| Crystal | Space group | Case | Method | Remark | Result | measured |
|---|---|---|---|---|---|---|
| HfO3Pb | Amm2 | - | WC | - | hole effective mass (harmonic mean over directions) 0.569 m_e | - |
| AsLiSSe | Cm | - | SCAN | doubtful | hole effective mass (harmonic mean over directions) 0.322 m_e | - |
| ClCsGeO6 | P312 | +0.8% uniaxial strain along [11-20] | DFT (r2SCAN) | doubtful | hole effective mass (harmonic mean over directions) 5.613 m_e | - |
| In2N6Sc3Y | Amm2 | -3.6% biaxial strain in the (001) plane | vdW-DF-cx | - | hole effective mass (harmonic mean over directions) 0.514 m_e | - |
| cubic perovskite Cl3MnRb | - | - | revTPSS | - | hole effective mass (harmonic mean over directions) 1.209 m_e; highest spin moment of any atom 4.346 μ_B | Cl3MnRb (phase not stated): ordered moment = 4.2 μB (for Mn, 4.2 K, from (102) magnetic line, neutron diffraction) |
| C14H22CuN4 | P-1 | - | PBEsol+SOC | doubtful | hole effective mass (harmonic mean over directions) 7.600 m_e | - |
| Fr2LiNaSe2 | P-4m2 | - | DFT (PBEsol) | - | hole effective mass (harmonic mean over directions) 0.966 m_e; shear modulus (VRH average) 10.76 GPa; aggregate Young's modulus Y (VRH) 27.47 GPa; elastic stiffness constant C11 35.30 GPa; elastic stiffness constant C12 12.08 GPa | - |
| C6H8Al2O4 | P-1 | +1% uniaxial strain along [001] | HSE06+D3(BJ) | doubtful | hole effective mass (harmonic mean over directions) 1.158 m_e | - |